{"formula": "TiPtAg", "sg": "No. 107", "xc": "OFR2", "E_form [eV per atom]": -0.5}
{"formula": "Pb3Bi2S6", "sg": "No. 166", "xc": "r2SCAN+rVV10", "E_form [eV per atom]": -0.6}
{"formula": "CsRhS2", "sg": "R-3m", "xc": "MS2", "remark": "doubtful: it includes the strain energy of another functional's geometry", "E_form [eV per atom]": -0.8}
{"formula": "Nb11Fe", "sg": "No. 71", "xc": "HSE", "E_form [eV per atom]": 0.1}
{"formula": "AgCuIn2S4", "sg": "No. 121", "xc": "GGA-PBEsol", "E_form [eV per atom]": -0.5}
{"formula": "SrMg4Ge3", "sg": "No. 123", "xc": "MS1", "E_form [eV per atom]": -0.4}
{"formula": "TiCo2Al2", "sg": "I4/mmm", "xc": "optB86b-vdW", "E_form [eV per atom]": -0.3}
{"formula": "CsVTe3", "sg": "C2221", "xc": "TM", "E_form [eV per atom]": -0.6}